First-principles data

| crystal | symmetry | method | remark | formation energy per atom [eV per atom] | experiment |
|---|---|---|---|---|---|
| alpha-lithium metaborate | - | PBEsol | - | -2.45 | formation enthalpy -1032.2 kJ/mol (298.15 K) |
| Mn2PBr | R-3m | PBE | - | -0.35 | - |
| GeSi2O6 | C2 | RPBE | - | -2.08 | - |
| CdHgBe2Te4 | P3m1 | LAK | doubtful: it includes the strain energy of another functional's geometry | -0.23 | - |